Calculated properties

MS-PBEl run on ordered CdS₀.₂Se₀.₂Te₀.₆ (Cm) (remark: doubtful: it includes the strain energy of another functional's geometry) finished: ΔEf = -0.49 eV atom⁻¹
r2SCAN+SOC run on LaCaCsBr₆ (P312) finished: ΔEf = -2.37 eV atom⁻¹